Calculated properties

At the HSE06, on the structure from r2SCAN+rVV10 level, ordered CdTe₀.₅Se₀.₅ (P4̄m2) shows an ion-clamped dielectric constant from the HSE06 hybrid functional of 6.63.